Task: estimate the HSE06 on r²SCAN+rVV10 geometries result for wurtzite AlN with Mg on 25% of the cation sites and Hf on 25% of the cation sites, with the dopants filling whole columns along c (stress-free, Al24Mg12Hf12N48 cell, lowest unconstrained path found for polarization reversal in 48 formula units).
Answer: computed band gap (at the transition state) 3.16 eV

Task: estimate the DFT-PBEsol result for layered hexagonal (held flat) GaN with Be on 4.17% of the cation sites and Si on 4.17% of the cation sites (stress-free, one quasi-random Ga44Be2Si2N48 cell) (remark: the same calculation in HSE06 missed its lab check).
Answer: computed band gap (counting any defect levels) 1.50 eV

Task: estimate the HSE06 on r²SCAN+rVV10 geometries result for wurtzite-type Al₀.₆₇Sc₀.₃₃N with zinc substituted on 2.08% and titanium on 2.08% of the cation sites (cell relaxed to zero stress, single Al₃₀Sc₁₆TiZnN₄₈ SQS, lowest-energy polarization inversion path found with no imposed uniformity, 48 f.u.).
Answer: computed band gap (at the transition state) 2.71 eV

Q: What does HSE06 on r²SCAN+rVV10 geometries give for polar orthorhombic (Pca21) ZrO2 with Lu on 6.25% of the cation sites and compensating vacancies on 1.56% of the O sites ((001) film at 0% biaxial strain, one quasi-random Zr30Lu2O63 cell, uniform polarization reversal through the tetragonal structure)?
A: The computed band gap (at the transition state) is 5.29 eV.

Task: estimate the DFT-HSE06 result for tetragonal (P42/nmc) ZrO2 with Ge on 6.25% of the cation sites and Sn on 6.25% of the cation sites (stress-free, one quasi-random Zr28Ge2Sn2O64 cell) (remark: not checked against measurements; the tetragonal cell is distorted, and is tetragonal only on average).
Answer: computed band gap (counting any defect levels) 5.33 eV

Task: estimate the DFT-PBEsol result for polar orthorhombic (Pca21) ZrO2 with uncompensated vacancies on 3.12% of the O sites (clamped to the polar phase's (111) plane at -2% biaxial strain, in its own lowest orientation, Zr32O62 cell) (remark: not checked against measurements).
Answer: computed band gap (counting any defect levels) 1.34 eV

Task: estimate the HSE06 on r²SCAN+rVV10 geometries result for NaCl-type Al₀.₆₇Sc₀.₃₃N with titanium substituting for 8.33% of the cations and carbon for 8.33% of the anions (no applied stress, one SQS realization with cell contents Al₂₈Sc₁₆Ti₄C₄N₄₄) (remark: this method missed its lab check).
Answer: computed band gap (counting any defect levels) 1.35 eV

Task: estimate the HSE06 on r²SCAN+rVV10 geometries result for Ca,W-codoped polar orthorhombic HfO₂ (Pca2₁) with 6.25% Ca and 6.25% W on the cation sites (cell relaxed to zero stress, single Hf₂₈Ca₂W₂O₆₄ SQS, all units switched together through Pbcm, oxygen penetrating the cation planes).
Answer: computed band gap (at the transition state) 3.83 eV

Task: estimate the HSE06 on r²SCAN+rVV10 geometries result for antipolar orthorhombic HfO₂ (space group Pbca) with an anion-site C fraction of 3.12% and a compensating O-site vacancy fraction of 3.12% (Hf₃₂C₂O₆₀ supercell, zero stress) (remark: not checked against measurements).
Answer: computed band gap (counting any defect levels) 3.41 eV

Q: What does r²SCAN+rVV10 give for layered hexagonal phase of GaN containing beryllium at 25% and germanium at 25% of the cation sites, constrained to stay flat (no applied stress, one SQS realization with cell contents Ga₂₄Be₁₂Ge₁₂N₄₈) (remark: the same calculation in HSE06 missed its lab check)?
A: The computed band gap (counting any defect levels) is 1.07 eV.

Task: estimate the HSE06 on r²SCAN+rVV10 geometries result for Sr,Mo-codoped polar orthorhombic HfO₂ (Pca2₁) with 3.12% Sr and 3.12% Mo on the cation sites (cell relaxed to zero stress, single Hf₃₀SrMoO₆₄ SQS, lowest-energy polarization inversion path found with no imposed uniformity, 32 f.u.).
Answer: computed band gap (at the transition state) 3.66 eV

Task: estimate the HSE06 on r²SCAN+rVV10 geometries result for La- and H-doped o-Hf₀.₅Zr₀.₅O₂ (Pca2₁), La on 3.12% of cation sites and H on 1.56% of anion sites (mechanically free, single SQS configuration Zr₁₆Hf₁₅LaO₆₃H, uniform polarization flip, spacer layers turn polar and polar layers turn into spacers) (remark: another path to the same state is lower).
Answer: computed band gap (at the transition state) 5.94 eV

Q: What does r²SCAN+rVV10 give for a bilayer of SnSSe (S-Sn-Se from the bottom) in AbC BcA stacking (stacking listed bottom to top, anions in uppercase) (remark: not checked against measurements)?
A: The computed band gap is 0.92 eV.

Task: estimate the rev-vdW-DF2 result for a bilayer of HfSSe (Se-Hf-S from the bottom) on ZrS2 in AbC BcA stacking (sites lettered from the bottom, anions in capitals, strained to a common lattice) (remark: not checked against measurements).
Answer: computed band gap 0.43 eV

Q: What does rev-vdW-DF2 give for a bilayer of ZrSSe (Se-Zr-S from the bottom) on ZrSSe (S-Zr-Se from the bottom) in AbC BcA stacking (stacking listed bottom to top, anions in uppercase) (remark: not checked against measurements)?
A: The computed band gap is 0.54 eV.

Task: estimate the HSE06 on r²SCAN+rVV10 geometries result for rock salt-type Al₀.₆₇Sc₀.₃₃N:Mg,Si (2.08% Mg, 2.08% Si, relative to all cations) (no applied stress, one SQS realization with cell contents Al₃₀Sc₁₆SiMgN₄₈) (remark: this method missed its lab check).
Answer: computed band gap (counting any defect levels) 2.55 eV